orthorhombic Mn2FeB4 (Immm, no. 71), double counting: fixed, bands: r2scan, kelvin: 600, wavelength: 5000; r2SCAN+DMFT at 600 K with a fixed double counting, paramagnetic, from the conductivity under 0.5 eV; plasma energy of the conductivity under 0.5 eV by DMFT 4.16 eV
rhombohedral Ca3SiO5 (R3m, no. 160); HSE06; calculated least direct gap 4.82 eV